low quartz (SiO2), complex of Sn incorporated on the Si sublattice and S incorporated on the O sublattice (Sn_Si–S_O), net spin 1 μB at charge +1 and 0 μB at charge 0 / r²SCAN (remark: such values missed their lab check) / effective harmonic phonon energy of the q = +1 potential energy curve in the +1/0 configuration coordinate diagram 16 meV / Franck–Condon energy E_FC in final charge state 0, from the ground-state geometry of initial charge state +1 1.13 eV / Huang–Rhys factor S for relaxation in charge state 0 from the geometry of charge state +1 41 / effective harmonic phonon energy of the q = 0 potential energy curve in the +1/0 configuration coordinate diagram 21 meV / photoluminescence linewidth at 0 K for recombination of a conduction-band electron with the defect in charge state +1 0.56 eV
rhombohedral LaAlO3 in R-3c, Al-site vacancy (V_Al), net spin 0 μB at charge -1 and 1 μB at charge -2 / HSE06 (remark: one charge is never the lowest (negative U); one vibration describes it poorly; such values missed their lab check) / effective harmonic phonon energy of the q = -1 potential energy curve in the -1/-2 configuration coordinate diagram 85 meV / effective harmonic phonon energy of the q = -2 potential energy curve in the -1/-2 configuration coordinate diagram 39 meV